At the r2SCAN level, ordered Hf0.5Zr0.5Fe (#225) shows an absolute local spin moment on Fe including SOC of 1.23 Bohr magnetons.